DFT results

SnV(PO4)2 in P21/m by r2SCAN+U -> elastic constant (C11) 116 GPa, elastic constant (C12) 24.4 GPa, elastic constant (C13) 34.9 GPa, elastic constant (C22) 135 GPa, elastic constant (C23) 3.0 GPa, elastic constant (C33) 118 GPa
Ta2S3 in P6322 by DFT (r2SCAN) -> mean electron effective mass 0.70 m_e